| Compound | Space group | Method | Mean atomic volume [Å³ per atom] |
|---|---|---|---|
| orthorhombic Ta-Ru-Pt compound Ta2RuPt | Cmmm, #65 | DFT (PBEsol) | 15.7 |